DFT results

When TiIrCo4 (F-43m, #216) is calculated with LDA (remark: doubtful: it includes the strain energy of another functional's geometry), the E_form is -0.23 eV/atom.
We ran r2SCAN on La4YLiS8 (I-4, #82) and found that its E_form is -2.39 eV/atom.
When TiWInC (P6_3mc, #186) is calculated with PBEsol, the E_form is -0.41 eV/atom.
We ran PET-OMAD-S (machine-learned potential) on ZrRu6P4 (P-6m2) and found that its E_form is -0.80 eV/atom.